Simulation summary

DFT-PBEsol gives IrCo(101̄0) (P3̄m1) (slab thickness = 6.9 Å) a work function of 5.25 eV. DFT-r2SCAN gives a (100) film of CoAu2Zn5 (about 8 Å thick (on the ordered crystal's own axes), with Pt for the outermost Au) a work function of 4.52 eV. DFT-r2SCAN gives LaPd₄Sn₆(0 0 1) (I4̄2m) (slab thickness = 15.0 Å) a work function of 4.36 eV. DFT-HSE06 gives TaNb₄Mn₅(1 0 1) (P4/mmm) (slab thickness = 5.9 Å) a work function of 3.89 eV.